Simulation summary

| compound | space group | case | functional | calculated smallest direct gap [eV] |
|---|---|---|---|---|
| ZrTi$_{2}$GeO$_{8}$ | P2 | uniaxial strain ε = +1.5% along [010] | HSE06 | 4.222 |
| TaSbV$_{2}$O$_{10}$ | P4 | - | PBEsol | 2.171 |